Cr4 Cu3 Se8 (space group Imm2) | DFT (r2SCAN) | magnetic moment: 0.7 μB/atom